First-principles data

| Crystal | Symmetry | Case | Method | Remark | Result |
|---|---|---|---|---|---|
| 2H-phase WS₂ (P63/mmc) with 12.5% substitution of Ta for W (dopant density 2.3×10²¹ cm⁻³) | - | layered bulk, neutral dopants in a periodic supercell, undoped r2SCAN+rVV10 lattice parameters, without SOC | r²SCAN on r²SCAN+rVV10 geometries | not checked against measurements | valence band maximum minus Fermi energy for the pristine crystal with an equal number of holes in the rigid-band picture 0.729 eV; density of states at EF with the host bands unperturbed and EF shifted to give the same hole concentration 9.6e+21 per eV per cm³ |
| antiparallel bilayer PtSe₂ with AbC AcB stacking | - | under 1 GPa of vertical compressive stress, atomic planes lettered upward, capitals mark anions | HSE06 on r²SCAN+rVV10 geometries | not checked against measurements | theoretical band gap 1.10 eV |
| wurtzite AlN | P6₃mc | Ge_N defect, charge +1, spin 1, about Cs symmetry, nucleus: Al with 3 N at 1.86 to 1.88 Å and 1 Ge at 2.28 Å, 2.28 Å from the atom with the most spin | DD-PBE0 on HSE06 geometries | the isotropic part lacks core polarization | ²⁷Al isotropic hyperfine coupling constant 0.61 MHz; ²⁷Al anisotropic hyperfine constant b (A∥ = a + 2b) 3.15 MHz |
| a bilayer of MoSSe (S-Mo-Se from the bottom) on WSe2 in AbA AcA stacking | - | sites lettered from the bottom, anions in capitals, strained to a common lattice | optB86b-vdW | not checked against measurements | electrostatic potential offset between vacuum plateaus (top minus bottom) 661.5 mV |
| monoclinic HfO₂ | P2₁/c | oxygen monovacancy (V_O), threefold O site, neutral, 1e20 defects/cm³ | HSE06 (partly with r²SCAN force constants) + T-matrix and Boltzmann transport | the same calculation in r2SCAN missed its lab check; the host's anharmonic force constants fit less well than usual; a lower structure may have been missed; this charge state may not be the stable one | mode-averaged phonon-defect scattering rate at ν = 1.5 THz 1.8 ns⁻¹; mode-averaged phonon-defect scattering rate at ν = 2 THz 8.2 ns⁻¹; mode-averaged phonon-defect scattering rate at ν = 3 THz 38 ns⁻¹; mode-averaged phonon-defect scattering rate at ν = 4 THz 31 ns⁻¹; mode-averaged phonon-defect scattering rate at ν = 6 THz 41 ns⁻¹; mode-averaged phonon-defect scattering rate at ν = 8 THz 60 ns⁻¹ |
| Ru(CH₃CH(CH₂)CH₃)Cl₃* → Ru(CH₃C(CH₂)CH₃)Cl₃* + H* on the Al-terminated RuAl(100) surface | - | - | rev-vdW-DF2 | this method missed its lab check; the barrier may be too low, as DFT didn't follow the whole path | intrinsic activation energy of the surface step, from the adsorbed reactant 0.40 eV |
| clean α-Al₂O₃(0001) surface | - | etch step HF(g) → F (on 1 Al) + H (on 1 O) (HF splitting its H-F bond, starting over Al and O), periodic surface cell, 1.37 nm² in area | HSE06-D3(BJ)//r²SCAN+rVV10 | not checked against measurements | product energy with respect to the separated reactants -2.35 eV |
| the reaction SiI3N(CH3)2* → N(CH3)2* + SiI3* on Si-terminated TaSi2(10-12) | - | - | r²SCAN+rVV10//rev-vdW-DF2 | the same calculation in rev-vdW-DF2 missed its lab check; only an estimate, as no saddle converged; further bonds break past the saddle | intrinsic activation energy of the surface step, from the adsorbed reactant 0.14 eV; transition-state energy relative to the gas-phase reactant -0.80 eV |
| HfF₄(100) | - | reaction Hf* + 4 F* + 4 SiH4(g) → Hf vacancy + HfH4(g) + 4 SiH3F(g) at a top Hf atom (originally bonded to 6 F), periodic surface cell, 1.52 nm² in area | ωB97M-V//r²SCAN+rVV10 | r2SCAN+rVV10 missed its lab check on which materials etch | energy of the overall reaction per atom removed 8.28 eV |
| C | Fd-3m | Pt on C's site, charge +2 | HSE06 (partly with r²SCAN force constants) + T-matrix | not checked against measurements; from a small supercell, whose images affect the defect strongly | phonon-scattering resonance frequency f_res 4.6 THz |
| vacancy-compensated Y-doped Pca2₁ ZrO₂ (Y on 12.5% of cation sites, vacancies on 3.12% of O sites) with the dopants filling adjacent cation planes normal to b in turn | - | no external stress, supercell composition Zr₂₈Y₄O₆₂ | r²SCAN+rVV10 | the polar phase is strongly distorted | cell parameter a 5.251 Å; unit-cell dimension along the b axis 5.123 Å; c-axis lattice constant 5.124 Å |
| additional H atom in a-Ti₆₀Ni₄₀ | - | ensemble average over cells, tunneling effects ignored | PBEsol + harmonic transition-state theory on rescaled r²SCAN geometries and vibrations | the same calculation in r2SCAN missed its lab check on diffusion barriers; for H in metallic glasses such barriers are mostly above the measured ones; a learned potential made the glass; may be off by several orders of magnitude | decimal logarithm of diffusivity D in m²·s⁻¹ at T = 25 °C -16.4; decimal logarithm of diffusivity D in m²·s⁻¹ at T = 100 °C -14.4; decimal logarithm of diffusivity D in m²·s⁻¹ at T = 400 °C -10.8 |
| bare Ru(0001) | - | reaction Ru(tmm)(CO)3 → Ru(tmm)(CO)2* + CO* (Ru(tmm)(CO)3 = tricarbonyl(trimethylenemethane)ruthenium) at a full inhibitor layer of trimethylamine (bound by NMe3 → C3H8N* + ½ H2; 3.2 per nm²), less one molecule per cell,, 1.57 nm² cell | rev-vdW-DF2//r²SCAN+rVV10 | not checked against measurements; the inhibitors move aside, over an unknown barrier; the top may be a constrained point on the way into the layer | ETS relative to the separated reactants 0.13 eV; TS energy on the inhibited surface relative to that on the uninhibited surface, each at its best site 3.47 eV |
| the gas-phase reaction Si(OCH3)3(CH2CH2CH3) + HOSiH2OSiH2OH → Si(OCH3)2(CH2CH2CH3)(OSiH2OSiH2OH) + CH3OH | - | second reactant: a molecular model of a pair of neighbouring silanols; surface modeled: silica | r²SCAN-D4//ωB97X-D3(BJ) | not checked against measurements; a proton relay through the neighboring OH wasn't searched, and can be far lower | activation enthalpy at 298 K relative to the separated reactants on the singlet surface 43.3 kJ mol⁻¹ |
| organosilicate glass (SiCOH) with CH2 as a quarter of its bridges (modelled as Si32C16O48H32) | - | one NH3 molecule, at one cell's bottleneck, in a ring of 9 Si, 3 C and 6 O atoms, centred 2.07 Å from the nearest atom of the undisturbed glass, closest contact H to O 1.94 Å, at the transition state | r²SCAN+rVV10 | the glass is a bond-switching model | 7th highest guest harmonic frequency in the frozen-host approximation 390 cm-1; 8th highest guest harmonic frequency in the frozen-host approximation 320 cm-1; 9th highest guest harmonic frequency in the frozen-host approximation 270 cm-1; 10th highest guest harmonic frequency in the frozen-host approximation 220 cm-1; 11th highest guest harmonic frequency in the frozen-host approximation 140 cm-1 |
| F in place of one Si atom 0.3 Å below the Si-terminated C49-TiSi2(021) surface | - | axes a < c < b, F relaxes off the site | rev-vdW-DF2 | this method missed its lab check on pure metals; the real surface would probably be partly covered by its own adatoms | F-for-Si substitutional energy with μ(F) = E(HF, gas) − ½E(H₂, gas) and μ(Si) = E(solid Si) per atom -0.91 eV; ΔE_seg (this site minus the equivalent site at 5.1 Å depth) -2.99 eV |
| substitutional rhodium on an tantalum site in a-Ta₅₀C₂₅N₂₅ | - | mean across local environments, one per site | r²SCAN | not checked against measurements; a learned potential made the glass; some hops end in hardly any well; sites were chosen for an easy hop of the host's atom | energy barrier for hopping into an adjacent Ta vacancy 0.56 eV; vacancy-hop activation energy relative to Ta self-diffusion (migration barrier difference minus binding energy) -0.17 eV |
| the reaction WCl4* → WCl3* + Cl* on W(110) | - | - | RPBE//rev-vdW-DF2 | this method puts whole depositions too far uphill | reaction energy for separately adsorbed reactants and products -0.84 eV |
| bixbyite In₂O₃ | Ia3̄ | Zn_In–V_In pair, charge -1, spin 1/2, on the In site with 6 O at a mean 2.18 Å and the In site with 6 O at a mean 2.19 Å, about C1 symmetry, nucleus: O with 1 O at 1.31 Å and 1 In at 2.35 Å, 1.31 Å from the atom with the most spin | PBEsol on HSE06 geometries | - | isotropic ¹⁷O hyperfine constant A_iso -21.8 MHz; ¹⁷O anisotropic HFCC A_aniso (A∥ = A_iso + 2A_aniso) -68.7 MHz; quadrupolar coupling constant χ of oxygen-17 -13.0 MHz; spin density integrated over the atom's Voronoi cell 0.408 electrons |
| (101) surface of α-cristobalite SiO₂ with Si-CH₃ groups at a coverage of 4.9 nm⁻² | - | F atom (bonded to Si of the surface) of reacted NF3 (split into CH3F2N (with CH3 from the slab, with no bond to the surface) and F (on Si)), areal coverage of 0.61 per square nanometer | HSE06 ΔSCF on r²SCAN+rVV10 geometries | its lab check passed, but had no case like this; other products may be lower | F 1s BE (vs. E_vac of the adsorbate-free surface, one-point calibration to experiment) 691.51 eV |
| gas-phase Ir(CH₂CHCH₂)(CO)₃···AlCl₃ adduct formed prior to ligand exchange to IrCl(CO)₃ and Al(CH₂CHCH₂)Cl₂ | - | singlet state | PBE0-D3(BJ)//ωB97X-D3(BJ) | not checked against measurements | relative enthalpy at 298 K (vs. separated reactants) -100.8 kJ mol⁻¹ |
| amorphous ternary oxide containing gallium and zinc in a mole ratio of 1 to 1 | - | Ga atom (neighbours O at 1.82, 1.83 and 1.92 Å; nearest metal Ga at 3.11 Å; 1.88 Å from the defect) with the most spin in its sphere at an O vacancy (charge +1; the missing O was bonded to 2 Ga and 1 Zn; nearest metals Ga at 1.9 Å, Ga at 1.9 Å, Ga at 3.5 Å, Ga at 3.6 Å and Zn at 3.6 Å) | HSE06 on r²SCAN geometries | a learned potential made the glass; the structure isn't a minimum in HSE06; this form is never the stable one in HSE06 | s-projected atomic spin population (PAW sphere) 0.083 electrons; np↑ − np↓ within the atomic PAW sphere 0.099 electrons; d spin density integrated over the atom's PAW sphere 0.010 electrons |
| polar orthorhombic (Pca21) Hf0.75Zr0.25O2 with Al on 12.5% of the cation sites and compensating vacancies on 3.12% of the O sites | - | stress-free, one quasi-random Hf21Zr7Al4O62 cell | r²SCAN+rVV10 | - | density 8.628 g/cc; effective polar phonon frequency 283 cm-1 |
| Zr-doped β-Ga₂O₃ (C2/m, 8.33% of Ga sites substituted, 3.2×10²¹ cm⁻³) | - | periodically repeated neutral dopants, site with 6 O neighbors, r2SCAN lattice constants of the pristine host, no SOC | r²SCAN | not checked against measurements | mean energy of the lowest Zr d level in the conduction band (above the valence band edge) 5.13 eV; bottom of the lowest Zr d level in the conduction band (above the valence band edge) 4.89 eV; top of the lowest Zr d level in the conduction band (above the valence band edge) 5.22 eV; filling of the lowest Zr d level in the conduction band 4 %; share on Zr of the lowest Zr d level in the conduction band 64 % |